TASK gives interstitial O atom in the vicinity of the a-Al2O3/a-SiO2 interface (2.0 Å deep in the a-Al2O3 layer measured from interface 1, with bonds to 1 Al and 1 O when charged +1, and to 3 Al when charged -2) (remark: one site in one model; the glass itself may hold the carrier; includes a wider rearrangement of the stack; not converged with the cell's size; its depth differs with its charge; the same calculation in HSE06 missed its lab check) a (0/-2) charge transition level above the a-Al2O3 VBM of 0.58 eV.